Calculated properties

gas-phase reaction Si(NHMe)(OMe)3 → SiH(OMe)3 + HN=CH2 by CCSD(T)//PBE0-D3(BJ) (remark: not checked against measurements) → enthalpy of reaction at 298 K 176.2 kJ mol⁻¹
gas-phase reaction PH2(SiH3) → PH + SiH4 by PBE0-D3(BJ) (remark: not checked against measurements) → enthalpy of reaction at 298 K 242.7 kJ mol⁻¹, molar reaction entropy Δ_rS_m at 298 K and 1 bar 121 J/(mol K)
the gas-phase ligand exchange TaF5 + Si2H6 → TaHF4 + SiH3SiH2F by PW6B95-D3(BJ)//ωB97X-D3(BJ) (remark: not checked against measurements) → ΔH_rxn at 298 K 53.9 kJ mol⁻¹
gas-phase reaction Hf(MeCp)2Me(OMe) → Hf(MeCp)2HMe + HCHO by CCSD(T)//PBE0-D3(BJ) (remark: not checked against measurements) → enthalpy of reaction at 298 K 240.0 kJ mol⁻¹
gas-phase reaction Ru(CH2CHCH2)2(cod) → RuH(CH2CHCH2)(cod) + CH2CCH2, cod: 1,5-cyclooctadiene by ωB97M(2)//PBE0-D3(BJ) (remark: not checked against measurements) → enthalpy of reaction at 298 K 260.7 kJ mol⁻¹
vapor-phase ligand metathesis of ZrF₄ with AlH(CH₃)₂ giving ZrHF₃ and Al(CH₃)₂F by PW6B95-D3(BJ)//ωB97X-D3(BJ) (remark: not checked against measurements) → ΔH_rxn at 298 K 23.7 kJ mol⁻¹
gas-phase reaction Ir(acac)(cod) → Ir(cyclo[CH2CH2CHCHCH2CHCHCH])(acac) + H, acac: acetylacetonate, cod: 1,5-cyclooctadiene by rev-vdW-DF2//PBE0-D3(BJ) (remark: not checked against measurements) → enthalpy of reaction at 298 K 369.0 kJ mol⁻¹
gas-phase reaction Si(tBu)(OMe)3 → SiH(OMe)3 + Me2C=CH2 by ωB97M-V//PBE0-D3(BJ) (remark: not checked against measurements) → enthalpy of reaction at 298 K 113.5 kJ mol⁻¹, reaction free energy at 298 K and 1 bar 58 kJ mol⁻¹, reaction free energy at 500 K and 1 bar 21 kJ mol⁻¹, reaction free energy at 700 K and 1 bar -17 kJ mol⁻¹
the gas-phase reaction WF6 + cyclo[NHSiH2NHSiH2] → W(cyclo[NSiH2NHSiH2])F5 + HF, second reactant: a molecular model of a silazane ring of two Si; surface modeled: silicon nitride by ωB97M-V//ωB97X-D3(BJ) (remark: not checked against measurements; a structure keeps a stray imaginary mode) → ΔH_rxn at 298 K 20.1 kJ mol⁻¹, reaction free energy ΔG at 100 °C and 1 bar 23.3 kJ mol⁻¹, reaction free energy ΔG at 200 °C and 1 bar 25.1 kJ mol⁻¹, reaction free energy ΔG at 300 °C and 1 bar 27.0 kJ mol⁻¹, reaction free energy ΔG at 400 °C and 1 bar 28.9 kJ mol⁻¹
the gas-phase reaction Mo(CO)5 + Si(OH)(OSiH3)3 → MoH(OSi(OSiH3)3)(CO)5, second reactant: a molecular model of a lone silanol; surface modeled: silica by r2SCAN-D4//ωB97X-D3(BJ) (remark: not checked against measurements; the product's new H bridges the metal and a ligand's carbon) → ΔH_rxn at 298 K 10.3 kJ mol⁻¹
gas-phase oxidative addition RhCp + H2 → RhH2Cp by r2SCAN-D4//ωB97X-D3(BJ) (remark: the same calculation in ωB97M-V missed its lab check on transition metals' reaction enthalpies) → ΔH_rxn at 298 K -143.9 kJ mol⁻¹
the gas-phase protolysis MoBr4 + HI → MoBr3I + HBr by PW6B95-D3(BJ)//ωB97X-D3(BJ) (remark: the same calculation in ωB97M-V missed its lab check on transition metals' reaction enthalpies) → ΔH_rxn at 298 K -2.5 kJ mol⁻¹
the gas-phase reaction Si(iPr)(OMe)3 → SiH(OMe)3 + propene by r2SCAN-D4//PBE0-D3(BJ) (remark: not checked against measurements) → enthalpy of reaction at 298 K 124.1 kJ mol⁻¹
gas-phase reaction Hhfac → CF3C(OH)CHCO + CF3, Hhfac: hexafluoroacetylacetone (enol), hfac: hexafluoroacetylacetonate by CCSD(T)//PBE0-D3(BJ) (remark: not checked against measurements) → enthalpy of reaction at 298 K 382.3 kJ mol⁻¹
gas-phase reaction CHF3 → CF2 + HF by CCSD(T)//PBE0-D3(BJ) (remark: not checked against measurements) → enthalpy of reaction at 298 K 226.5 kJ mol⁻¹
gas-phase reaction SiH(NMe2)3 + H2O → Si(NMe2)3(OH) + H2 by CCSD(T)//PBE0-D3(BJ) → enthalpy of reaction at 298 K -104.7 kJ mol⁻¹